First-principles data

1. InGaZnO4 (amorphous), In atom (bonded to 6 O at 2.15 to 2.28 Å), quenched structure 1, no defects: LAK on r²SCAN geometries (remark: such values missed their lab check, which had only other elements; a learned potential made the glass) quadrupole coupling C_Q of ¹¹⁵In -134 MHz